Simulation summary

Compound	Symmetry	Case	Theory	Result
CsMgInAs2	C2/m	(010) surface, 8.8 Å film	N12-SX	ionization potential 3.77 eV
Mn3Sn	-	(10-10) film, about 9 Å thick, with Ge for the outermost Sn	HSEsol	magnetic moment 2.76 μB/atom
In2Ag5Au	Pbam	cadmium dopant on a silver site (site 3 of 3), site fraction 1/20	r²SCAN	lattice constant a 6.002 Å; lattice constant b 12.07 Å; lattice constant c 4.081 Å; mean distance from the doped site to its 12 nearest neighbours 2.991 Å; change in volume per atom 0.669 %
Ga8TeSe5S2	P3m1	neutral sulfur-on-gallium antisite (site 7 of 8), simulation box of 48 atoms	r²SCAN+D3(BJ)	mean outward shift of the defect site's first shell of neighbours 0.194 Å; largest shift of a host atom 0.469 Å